Simulation summary

| Compound | System | Functional | Fluorine–aluminum interatomic distance (shorter additional reactant–reactant bond) [angstrom] | F-Al Mayer bond index for the shorter of the additional bonds between the reactant fragments | F–Al bond length for the longer additional bond between the two reactants [angstrom] | F-Al Mayer bond index for the longer of the additional bonds between the reactant fragments | Overall charge on the first reactant's atoms by Hirshfeld (stockholder) partitioning [e] | N_α − N_β on the first reactant fragment |
|---|---|---|---|---|---|---|---|---|
| complex of Pt(CH3)2F4 with Al(CH3)2F formed when Pt(CH3)F5 and Al(CH3)3 exchange ligands in the gas phase | triplet | ωB97X-D3(BJ) | 1.76 | 0.75 | 1.89 | 0.51 | -0.41 | 0.91 |